DFT results

CSi7 (space group Cm) / PET-OMat-S (machine-learned potential) / volume per atom: 17.5 Å³/atom